Computed values

GaAlAs2 (P-4m2) with C on 6.25% of the Al sites (6.8×10²⁰ cm⁻³), ordered alloy, periodic array of neutral dopants, at the undoped r2SCAN lattice, no spin-orbit coupling by LAK on r2SCAN geometries (remark: not checked against measurements) -> EV(doped) − EV(undoped) with the host cores aligned 0.009 eV, unfolded weight at the valence band edge Ev 97 %, C contribution to the valence band maximum 0.7 %, valence-band-edge spin splitting ΔEv (minority − majority) 0.019 eV, change in CBM energy due to doping, with the host atom cores as reference -0.059 eV, retained spectral weight at the conduction band minimum (CBM) 90 %
HfS2(P-3m1):Cl_S 5.56%, 1.7×10²¹ cm⁻³, bulk layered compound, periodic impurities in the neutral charge state, lattice vectors from r2SCAN+rVV10 before doping, SOC off by HSE06 on r2SCAN+rVV10 geometries (remark: not checked against measurements) -> EV(doped) − EV(undoped) with the host cores aligned -0.154 eV, unfolded weight at the valence band edge Ev 90 %, Cl contribution to the valence band maximum 1.4 %, change in CBM energy due to doping, with the host atom cores as reference -0.065 eV, retained spectral weight at the conduction band minimum (CBM) 97 %, chlorine character of the conduction band edge 0.4 %
anatase TiO2 (I41/amd) with Ge/(Ge+Ti) = 1.56% (4.6×10²⁰ cm⁻³), non-SOC calculation, ordered array of neutral impurities, host at its undoped r2SCAN lattice constants by TASK on r2SCAN geometries (remark: not checked against measurements) -> EV(doped) − EV(undoped) with the host cores aligned 0.002 eV, unfolded weight at the valence band edge Ev 100 %, Ge contribution to the valence band maximum 0.0 %, change in CBM energy due to doping, with the host atom cores as reference 0.023 eV, retained spectral weight at the conduction band minimum (CBM) 98 %, germanium character of the conduction band edge 0.0 %
BAs (F-43m) with C on 1.56% of the B sites (5.7×10²⁰ cm⁻³), periodic array of neutral dopants, at the undoped r2SCAN lattice, no spin-orbit coupling by TASK on r2SCAN geometries (remark: not checked against measurements; its carriers are neither clearly free nor bound) -> EV(doped) − EV(undoped) with the host cores aligned -0.035 eV, unfolded weight at the valence band edge Ev 99 %, C contribution to the valence band maximum 0.7 %, change in CBM energy due to doping, with the host atom cores as reference -0.093 eV, retained spectral weight at the conduction band minimum (CBM) 90 %, carbon character of the conduction band edge 5.3 %
rutile GeO2 (P42/mnm) doped with Sb on 6.25% of the Ge sites (2.2×10²¹ cm⁻³), non-SOC calculation, ordered array of neutral impurities, host at its undoped r2SCAN lattice constants by LAK on r2SCAN geometries (remark: not checked against measurements) -> EV(doped) − EV(undoped) with the host cores aligned -0.107 eV, unfolded weight at the valence band edge Ev 98 %, Sb contribution to the valence band maximum 0.0 %, change in CBM energy due to doping, with the host atom cores as reference -0.164 eV, retained spectral weight at the conduction band minimum (CBM) 98 %, antimony character of the conduction band edge 8.2 %
substitutionally Sb-doped MgZnO2 (Pmc21, 12.5% of Zn sites, 2.6×10²¹ cm⁻³), ordered alloy, neutral dopant supercell, cell not relaxed after doping (undoped r2SCAN lattice), m site, no spin-orbit by r2SCAN (remark: not checked against measurements; the host is distorted throughout the cell; another form is close in energy, and other methods may prefer it) -> EV(doped) − EV(undoped) with the host cores aligned -0.111 eV, unfolded weight at the valence band edge Ev 84 %, Sb contribution to the valence band maximum 0.2 %, valence-band-edge spin splitting ΔEv (minority − majority) 0.021 eV
C-doped InSb (F-43m, 4.5×10²⁰ cm⁻³, 3.12% of In sites substituted), periodic impurity array (q = 0), undoped r2SCAN+rVV10 latt. params., w/o SOC by LAK on r2SCAN geometries (remark: not checked against measurements; its carriers are neither clearly free nor bound) -> EV(doped) − EV(undoped) with the host cores aligned -0.027 eV, unfolded weight at the valence band edge Ev 95 %, C contribution to the valence band maximum 0.4 %, valence-band-edge spin splitting ΔEv (minority − majority) 0.004 eV
Si3Ge (P-4m2) containing 1.5×10²¹ Tl atoms/cm³ in place of 4.17% of the Si atoms, chemically ordered alloy, supercell of neutral dopants, mm2 dopant site with 2 Si and 2 Ge nearest neighbors, lattice constants from undoped r2SCAN, SOC not included by r2SCAN (remark: not checked against measurements; another form is close in energy, and other methods may prefer it) -> EV(doped) − EV(undoped) with the host cores aligned 0.332 eV, unfolded weight at the valence band edge Ev 79 %, Tl contribution to the valence band maximum 10 %, change in CBM energy due to doping, with the host atom cores as reference 0.103 eV, retained spectral weight at the conduction band minimum (CBM) 93 %, thallium character of the conduction band edge 1.8 %
α-Ga2O3 (R-3c) with Sn on 6.25% of the Ga sites (2.6×10²¹ cm⁻³), periodic array of neutral dopants, at the undoped r2SCAN lattice, no spin-orbit coupling by HSE06 on r2SCAN geometries (remark: not checked against measurements) -> EV(doped) − EV(undoped) with the host cores aligned -0.106 eV, unfolded weight at the valence band edge Ev 98 %, Sn contribution to the valence band maximum 0.3 %, change in CBM energy due to doping, with the host atom cores as reference -0.461 eV, retained spectral weight at the conduction band minimum (CBM) 97 %, tin character of the conduction band edge 8.7 %
InGaZnO4 (R3m) with Ta on 11.1% of the Ga sites (1.4×10²¹ cm⁻³), crystal with Ga and Zn in separate layers, periodic array of neutral dopants, at the undoped r2SCAN lattice, site symmetry m, no spin-orbit coupling by r2SCAN (remark: not checked against measurements; another form is close in energy, and other methods may prefer it) -> EV(doped) − EV(undoped) with the host cores aligned -0.107 eV, unfolded weight at the valence band edge Ev 91 %, Ta contribution to the valence band maximum 0.2 %, change in CBM energy due to doping, with the host atom cores as reference -0.032 eV, retained spectral weight at the conduction band minimum (CBM) 98 %, tantalum character of the conduction band edge 1.1 %
P63mc phase of AlN incorporating 1.3×10²¹ Sc atoms per cm³ in place of 2.78% of its Al atoms, non-SOC calculation, ordered array of neutral impurities, host at its undoped r2SCAN lattice constants by LAK on r2SCAN geometries (remark: not checked against measurements) -> EV(doped) − EV(undoped) with the host cores aligned -0.047 eV, unfolded weight at the valence band edge Ev 99 %, Sc contribution to the valence band maximum 1.2 %, change in CBM energy due to doping, with the host atom cores as reference 0.003 eV, retained spectral weight at the conduction band minimum (CBM) 98 %, scandium character of the conduction band edge 0.7 %
AlN (space group P63mc) with 1.39% S occupancy of the N sites (6.7×10²⁰ S atoms per cm³), neutral dopant array, unrelaxed cell (undoped r2SCAN lattice), site symmetry m, SOC off by TASK on r2SCAN geometries (remark: not checked against measurements) -> EV(doped) − EV(undoped) with the host cores aligned -0.016 eV, unfolded weight at the valence band edge Ev 98 %, S contribution to the valence band maximum 1.4 %, valence-band-edge spin splitting ΔEv (minority − majority) 0.009 eV, change in CBM energy due to doping, with the host atom cores as reference 0.019 eV, retained spectral weight at the conduction band minimum (CBM) 88 %